Calculations on a Ru atom occupying a Cd lattice site in zinc blende CdTe [F-43m] (charge +2, atom: Te with 1 Ru at 2.55 Å and 3 Cd at 2.98 Å, 2.6 Å from the defect) with r2SCAN ΔSCF (remark: such values missed their lab check, which had only other elements; less sure, as charge may have moved towards the hole) yield a core-level Te 3d binding-energy shift (relative to the perfect crystal) of 0.87 eV and a final-state (screening) part of the Te 3d shift (relative to the perfect crystal) of -0.28 eV.
With HSE06 ΔSCF on r2SCAN geometries, we obtain for a Te atom occupying a P lattice site adjacent to a P-site vacancy in 3C-GaP (charge 0, atom: Te with 4 Ga at 2.63 to 2.99 Å, part of the defect) (remark: such values missed their lab check, which had only other elements; one k-point can split like atoms by about 0.3 eV) a core-level Te 3d binding-energy shift (relative to Te on P's site at charge +1) of -0.50 eV.